Crystal & Space group & System & Theory & Remark & Emission width at 0 K (hole capture at charge -1) [eV] \\
\hline
monoclinic hafnium oxide & P2$_1$/c & hydrogen–lanthanum complex (H$_{\mathrm{i}}$–La$_{\mathrm{Hf}}$), spin state with total moment 0 μB for defect charge 0 and 1 μB for defect charge -1 & HSE06 & one charge is never the lowest (negative U); the host also self-traps holes; such values missed their lab check & 0.53 \\